- amorphous In-Zn oxide (In:Zn = 1:3), In atom (bonded to 5 O; to 6 O without the defect; 2.75 Å from the defect) at two interstitial H from a split H2 (charge 0; as one H on metal and a hydroxyl; the metals nearest to either H are Zn at 1.6 Å, Zn at 1.7 Å, Zn at 2.5 Å, Zn at 2.5 Å and In at 2.7 Å): HSE06 on r²SCAN geometries (remark: such values missed their lab check, which had only other elements; a learned potential made the glass; includes a lasting rearrangement of the glass) quadrupole coupling C_Q of ¹¹⁵In 243 MHz
- atomic I adsorbed on Ru(0001) precovered with 0.6 cymene per nm², 1.59 nm² cell, cymene: p-cymene: RPBE//rev-vdW-DF2 (remark: the same calculation in rev-vdW-DF2 missed its lab check on clean surfaces; the clean surface's cell may differ in width) change in adsorption energy from the clean surface (positive if weaker) 0.11 eV
- amorphous Ga-Zn-O with Ga:Zn = 1:2, O atom (bonded to 2 Ga and 1 Zn; 3.33 Å from the defect) at an O vacancy holding one H (charge -1; as H on metal; the missing O was bonded to 4 Zn; nearest metals Zn at 1.8 Å, Zn at 1.8 Å, Zn at 2.0 Å, Zn at 2.2 Å and Ga at 3.1 Å): LAK on r²SCAN geometries (remark: such values missed their lab check; a learned potential made the glass; it may ionize in a larger cell; metals trap two of the electrons, and in HSE06 such forms are almost never as stable as charge +1) quadrupole coupling C_Q of ¹⁷O 4.82 MHz
- cubic boron monoarsenide (F-43m), Cr interstitial, neutral: PBEsol (partly with r²SCAN force constants) + T-matrix (remark: not checked against measurements; from a small supercell, whose images affect the defect strongly) lowest resonant phonon-scattering frequency (sharp or broad, from the scattering phase shifts) 3.8 THz
- hydroxylated α-Al2O3(0001) (15.3 bridging OH/nm²), band of the O-H stretch of OH bonded to two Al (the lower in wavenumber of 2 such; one mode per cell) at the reacting site before the step O-H* + RuCp2 → O-Ru(C5H5)* + CpH, 1.4 nm² cell: rev-vdW-DF2 mean length of the stretching bonds 0.972 Å
- H-capped Si(111) (every first-layer Si bearing a single H), ordered monolayer of the alkene C8H7F9 (Si-H* + R-CH=CH2 → Si-CH2CH2R*, R = 1H,1H,2H,2H-perfluorohexyl): r²SCAN+rVV10 on rev-vdW-DF2 geometries (remark: not checked against measurements; a small difference, which magnifies errors) reaction energy per added molecule (on going from 2.23 to 2.61 per nm², negative if favourable) -1.9 eV, reaction energy per added molecule (on going from 2.61 to 3.13 per nm², negative if favourable) -2.1 eV
- AlF3 in the amorphous phase, reaction Al(CO)2* + 3 F* → Al vacancy + AlF3(CO)2(g) at a top Al atom (originally bonded to 5 F), 1.39 nm² cell: rev-vdW-DF2//r²SCAN+rVV10 (remark: not checked against measurements; a state may be metastable; one site of one small amorphous model) desorption energy of the etch product 2.60 eV
- acid dissociation [Mg(H3SiO4)(H2O)5]⁺ ⇌ [Mg(H3SiO4)(OH)(H2O)4] + H⁺ in water, ligand, in any protonation state: silicate: PBE0-D3(BJ)/SMD//B3LYP-D4 with 12 explicit outer waters (remark: the same calculation in ωB97M-V/SMD missed its lab check; the method's mean absolute error on like measurements is 2.2 log units) pKa at 25 °C 8.2
- diplatinum silicide (I4/mmm), substrate-free layer, 0.61 nm thick, parallel to the (112) plane, 3 atomic layers, 300 K, current along [11-1]: DFT (r2SCAN) (remark: not checked against measurements) ballistic conductance per width (Fermi level shifted by -0.2 eV) 4.88 G₀/nm, ballistic conductance per width (Fermi level shifted by -0.1 eV) 5.19 G₀/nm, ballistic conductance per width (Fermi level shifted by +0.1 eV) 6.16 G₀/nm, ballistic conductance per width (Fermi level shifted by +0.2 eV) 6.69 G₀/nm
- initially bare Ge(100), with buckled dimers (p(2×2)), after adsorbing 9.4 S per nm², reaction H2S(g) → S(surface) + H2(g), 1.28 nm² cell: HSE06//r²SCAN+rVV10 (remark: r2SCAN+rVV10 missed its lab check on metals; a rebuilt layer, which a real surface needn't reach) mean reaction energy (from zero up to this coverage) -0.58 eV
- bare (110) face of AlAs, reaction GaCl(g) → GaCl* (adsorption of a growth species), 1.36 nm² cell: HSE06-D3(BJ)//r²SCAN+rVV10 (remark: its k-points omit Γ, so the gap may be too wide) calculated gap of the thin slab with its surface states (before adsorption) 2.20 eV, highest occupied level of the slab (before adsorption, relative to vacuum) -6.00 eV, lowest unoccupied level of the slab (before adsorption, relative to vacuum) -3.80 eV, calculated gap of the thin slab with its surface states (with the molecule adsorbed) 2.19 eV, highest occupied level of the slab (with the molecule adsorbed, relative to vacuum) -5.83 eV, lowest unoccupied level of the slab (with the molecule adsorbed, relative to vacuum) -3.64 eV
- amorphous SiO2 of ordinary density, built by bond switching, one Cl2 molecule, at one cell's bottleneck, in a ring of 8 Si and 8 O atoms, centred 2.08 Å from the nearest atom of the undisturbed glass, closest contact Cl to O 2.68 Å: r²SCAN on r²SCAN+rVV10 geometries (remark: not checked against measurements; the glass is a bond-switching model) barrier to permeation (highest point of the easiest path through the glass, relative to the free gas) 2.00 eV, barrier to diffusion (highest point of the easiest path through the glass, relative to the lowest site) 2.08 eV
- hydroxylated bixbyite In2O3(111), with 3.4 bridging OH per nm², reaction OH* + tBuOH → OtBu* + H2O (surface group's replacement), 1.78 nm² cell: ωB97M-V//r²SCAN+rVV10 (remark: not checked against measurements; the product isn't quite the equation's) reaction energy (from the separated reactants to the separated products) -0.37 eV, reaction energy (from the separated reactants to the adsorbed products, before desorption) -0.96 eV, desorption energy of the gaseous product 0.59 eV
- Nb at the Pd site of monolayer PdSe2 in the pentagonal phase (free-standing): rev-vdW-DF2 (remark: a lower bound, as the guest's own compounds aren't counted; not checked against measurements) formation energy when neutral (Se-rich, with Nb from bcc Nb) 0.10 eV, formation energy when neutral (Pd-rich, with Nb from bcc Nb) 0.48 eV
- bare Ta(110), ordered monolayer of the thiol C12H23F3S (R-SH → RS* + ½ H2, R = 12,12,12-trifluorododecyl), 4.35 molecules per nm², 1 per cell: rev-vdW-DF2 (remark: this kind of calculation missed its lab check; such tilts were far too large) tilt of the tails from the surface normal 37 degrees
- the reaction HN(CH3)2* → N(CH3)2* + H* on Ni/Si-terminated NiSi(010) (axes b < a < c): optB88-vdW//rev-vdW-DF2 (remark: the same calculation in rev-vdW-DF2 missed its lab check) activation barrier from the adsorbed reactant 0.61 eV, energy of the transition state relative to the gas-phase reactant -0.85 eV
- gallium monophosphide, Hf dopant on a Ga site, charge 0, spin 1/2, about D2 symmetry, nucleus: P with 4 Ga at 2.35 to 2.36 Å, 5.99 Å from the atom with the most spin, mean of 4 alike: r²SCAN on HSE06 geometries net spin on the atom (in its Voronoi cell) 0.008 electrons
- adsorbate-free Ti(0001) surface, ordered monolayer of the carboxylic acid C5H10O2 (R-COOH → RCOO* + ½ H2, R = butyl), 4.49 molecules per nm², 1 per cell: rev-vdW-DF2 (remark: r2SCAN+rVV10's magnetism here may be an artefact; a carboxylate has bent over, and binds through its carbon too; without spin, though the layer may be magnetic) number of gauche bonds in the tails 0 per cell, mean number of bonds to the surface 9 per molecule, mean bond length from the molecule's O to the surface's Ti 2.12 Å, mean bond length from the molecule's C to the surface's Ti 2.39 Å
- Al2O3/Si(001) stack, Si atom (bonded to 1 P at 2.29 Å and 3 Si at 2.36 to 2.44 Å; bonded to the added P; 1.7 Å into the Si from the interface) at a Si dangling bond (backed by three Si) with P in place of the Si (charge 0; 0.7 Å into the Si from the interface) in a stack: r²SCAN ΔSCF on HSE06 geometries (remark: atoms' shifts narrowly missed their lab check; one small model of the interface; the frozen core made Si's shifts 12% too large in test molecules) core-level Si 2p binding-energy shift (relative to the mean line inside the Si without the defect) 0.48 eV
- cleavage of the Si–C bond in SiF3-CH2CH2SiH3 (model cluster for SiC or SiCO) by aqueous OH⁻, 3 further explicit waters, etchant at 1 mol/L, associative path: PBE0-D3(BJ)/SMD//B3LYP-D4 (remark: this method missed its lab check; no saddle was found, so a constrained structure stands in for it) Gibbs energy of the first transition state relative to the separated reactants (Si-O forms and H transfer, 25 °C) 38.1 kJ/mol
- β-Ga2O3 (C2/m), Al on Ga's site next to Fe on Ga's site, charge +1, spin 2, on the Ga site with 6 O at a mean 2.00 Å and the Ga site with 6 O at a mean 2.00 Å, about C1 symmetry, nucleus: O with 2 Ga at 1.84 to 1.94 Å and 1 Fe at 1.97 Å, 1.97 Å from the atom with the most spin: hybrid DFT (HSE06) (remark: the ground state is unsure) principal ¹⁷O hyperfine value (smallest in size) -13.9 MHz, principal ¹⁷O hyperfine value (middle in size) -18.3 MHz, principal ¹⁷O hyperfine value (largest in size) -29.1 MHz, core-polarization part of the isotropic ¹⁷O hyperfine coupling 6.12 MHz
- vanadium disilicide (P6222), N interstitial, under 1 bar of N2, if no compound forms: r²SCAN+rVV10 on rescaled r²SCAN geometries (remark: not checked against measurements) log10 of the solubility in N atoms per host atom (100 °C) -27.3, log10 of the solubility in N atoms per host atom (400 °C) -17.3, log10 of the solubility in N atoms per host atom (800 °C) -12.6
- diffusion of the interstitial H along the coincidence interface of Al-terminated θ-CuAl2(001) with N-terminated WC-type TaN(0001), matched at 3:15 surface cells, rotated by 15°, TaN strained by 0.1% and -3.7%: DFT-PBEsol (remark: the same calculation in r2SCAN missed its lab check; an idealized interface) segregation energy from the same defect in bulk CuAl2 (negative if bound) -0.52 eV
- amorphous phase of In-Ga-Zn-O with 3:1:2 cation stoichiometry, In atom (bonded to 6 O; 2.68 Å from the defect) at interstitial H (charge +1; as a hydroxyl; nearest metals Ga at 2.3 Å, In at 2.7 Å, In at 2.7 Å, In at 2.9 Å and In at 2.9 Å): HSE06 on r²SCAN geometries (remark: such values missed their lab check, which had only other elements; a learned potential made the glass; includes a lasting rearrangement of the glass) quadrupole coupling C_Q of ¹¹⁵In 215 MHz
- polar orthorhombic (Pca21) HfO2 with Gd on 6.25% of the cation sites and compensating vacancies on 1.56% of the O sites, clamped to the polar phase's (111) plane at -3% biaxial strain, in its own lowest orientation, one quasi-random Hf30Gd2O63 cell: DFT (LDA) (remark: not checked against measurements) energy relative to the polar Pca21 film -2.8 meV per formula unit
- a single Cl adatom on Al(110): DFT-PBEsol (remark: the same calculation in r2SCAN+rVV10 missed its lab check on barriers) hopping diffusion barrier in the easiest direction 0.085 eV, hopping diffusion barrier in the second easiest direction 0.270 eV
- the reaction RuCl2(CO)3* → RuCl(CO)3* + Cl* on Al/Ru-terminated RuAl(110): harmonic transition-state theory on rev-vdW-DF2 (remark: this method missed its lab check on barriers; the barrier may be too low, as DFT didn't follow the whole path; it probably has a faster way to split) log10 of the forward rate constant in s⁻¹ (200 °C) 11.0, log10 of the forward rate constant in s⁻¹ (300 °C) 11.2, log10 of the forward rate constant in s⁻¹ (400 °C) 11.3, log10 of the backward rate constant in s⁻¹ (300 °C, per site at unit coverages) 5.1, log10 of the reaction probability per collision from the gas (300 °C) 0.0
- wurtzite beryllium monoxide, Ag_i migration, path: the lowest for long-range travel within one plane, charge 0: DFT (r2SCAN) (remark: not checked against measurements) migration barrier 1.60 eV
- tetragonal (P42/nmc) HfO2 with Tb on 18.8% of the cation sites and compensating vacancies on 4.69% of the O sites, stress-free, one quasi-random Hf26Tb6O61 cell: HSE06 on r²SCAN+rVV10 geometries (remark: not checked against measurements; the tetragonal cell is distorted, and is tetragonal only on average; nearer to cubic than to tetragonal; 4f levels left out) calculated band gap (counting any defect levels) 5.75 eV
- amorphous In-Zn-O with In:Zn = 1:2, Zn atom (bonded to 4 O; 3.30 Å from the defect) at an O vacancy holding two H (charge +2; as one H on metal and a hydroxyl; the missing O was bonded to 1 In and 3 Zn; nearest metals Zn at 1.7 Å, In at 1.9 Å, Zn at 2.2 Å, Zn at 2.7 Å and In at 3.3 Å): LAK on r²SCAN geometries (remark: such values missed their lab check; a learned potential made the glass) quadrupole coupling C_Q of ⁶⁷Zn 26.1 MHz
- reaction Zr(CH3)Cp2Cl* + H* → ZrCp2Cl* + CH4* on Al-terminated D023-ZrAl3(110): optB88-vdW//rev-vdW-DF2 (remark: the same calculation in rev-vdW-DF2 missed its lab check; a lower minimum lies just before the saddle) activation barrier from the separately adsorbed reactants 0.68 eV
- calcium and zirconium co-doped GaN, hexagonal BN-like polymorph with planarity enforced, 8.33% and 8.33% of cation sites respectively, clamped to the wurtzite phase's (0001) plane at +2% biaxial strain, one quasi-random Ga40Ca4Zr4N48 cell: DFT (r2SCAN) (remark: not checked against measurements) energy relative to the wurtzite film 346.6 meV per formula unit